tetragonal Al<sub>3</sub>Ru<sub>2</sub> [I4/mmm, #139]
functional: OFR2
near-Fermi-level density of states (DOS, window half-width ≈ 0.2 eV): 0.254 states/eV per atom

CeN [Fm-3m]
functional: LDA
near-Fermi-level density of states (DOS, window half-width ≈ 0.2 eV): 1.391 states/eV per atom
Fermi-surface average of v<sub>F</sub>: 2.061 10⁵ m/s

Ti2Co [I4/mmm], +2.4% uniaxial strain along [110]
functional: optB88-vdW+SOC
near-Fermi-level density of states (DOS, window half-width ≈ 0.2 eV): 0.892 states/eV per atom
largest on-site spin moment: 0.295 μ_B
magnitude of the largest atomic orbital magnetic moment: 0.010 μ_B

tetragonal Co<sub>3</sub>WSi<sub>5</sub> [I-4m2, #119], +1.6% biaxial strain parallel to (001)
functional: HSE06
near-Fermi-level density of states (DOS, window half-width ≈ 0.2 eV): 0.213 states/eV per atom
strain-induced change in total energy: 6.435 meV per atom
mean biaxial stress (tension positive): 4.216 GPa

cubic TaBaO<sub>3</sub> [Pm-3m, #221], at the lattice parameters of BaPuO<sub>3</sub>
functional: OFR2
near-Fermi-level density of states (DOS, window half-width ≈ 0.2 eV): 0.316 states/eV per atom

hexagonal ZnCaGe [P6<sub>3</sub>/mmc, #194]
functional: r²SCAN+SOC
near-Fermi-level density of states (DOS, window half-width ≈ 0.2 eV): 0.189 states/eV per atom

tetragonal Mg<sub>2</sub>Ca<sub>6</sub>CN [P4/mmm, #123], external pressure of 2 GPa
functional: LDA
near-Fermi-level density of states (DOS, window half-width ≈ 0.2 eV): 0.901 states/eV per atom

tetragonal CuRu<sub>2</sub>Nb [P4/mmm, #123], at the lattice parameters of NbRu<sub>2</sub>Pt
functional: LAK
near-Fermi-level density of states (DOS, window half-width ≈ 0.2 eV): 0.902 states/eV per atom
Fermi-surface average of v<sub>F</sub>: 3.614 10⁵ m/s

HfNbSi2C4 [P3m1]
functional: r2SCAN
near-Fermi-level density of states (DOS, window half-width ≈ 0.2 eV): 0.357 states/eV per atom

hexagonal VSi<sub>2</sub>, +2% uniaxial deformation along [0001], cell otherwise fixed
functional: MVS
near-Fermi-level density of states (DOS, window half-width ≈ 0.2 eV): 0.531 states/eV per atom

cubic GaCu<sub>4</sub>Zr [F-43m, #216]
functional: SCAN
near-Fermi-level density of states (DOS, window half-width ≈ 0.2 eV): 0.581 states/eV per atom

orthorhombic Ni<sub>5</sub>Hf [Cmmm, #65]
functional: PBEsol
near-Fermi-level density of states (DOS, window half-width ≈ 0.2 eV): 1.029 states/eV per atom

cubic Ta<sub>7</sub>Ge [Pm-3, #200]
functional: r²SCAN+rVV10
near-Fermi-level density of states (DOS, window half-width ≈ 0.2 eV): 0.679 states/eV per atom

trigonal ScCo<sub>2</sub>O<sub>6</sub> [P-31m, #162], at the lattice parameters of Co<sub>2</sub>BiO<sub>6</sub>
functional: PBEsol
near-Fermi-level density of states (DOS, window half-width ≈ 0.2 eV): 0.644 states/eV per atom
spin polarisation of the electronic states near the Fermi level: -94.81 %
largest on-site spin moment: 0.871 μ_B

AgInPb5 [P4/mmm]
functional: r²SCAN+SOC
near-Fermi-level density of states (DOS, window half-width ≈ 0.2 eV): 0.484 states/eV per atom

NbWMoSe6 [Cm], at 3 GPa
functional: rev-vdW-DF2
near-Fermi-level density of states (DOS, window half-width ≈ 0.2 eV): 0.399 states/eV per atom